AMSET (on r2SCAN's bands) predicts that Ge2WO5 (P21/c) (wavelength: 248, thickness: 2000, diameter: 50, bias: 3, gap: HSE06, bands: semilocal) has a photodiode electron mobility μn of 2.3 cm² V⁻¹ s⁻¹ and a μh (photodiode) of 1.6 cm² V⁻¹ s⁻¹.
r2SCAN+rVV10 predicts that tantalum iron silicide (TaFeSi) (Pnma) has a theoretical density of 10.84 g/cc, a ΔE vs. competing phases of -64 meV per atom, an E_coh of 6.57 eV per atom and a DOS at EF of 0.57 per eV per atom.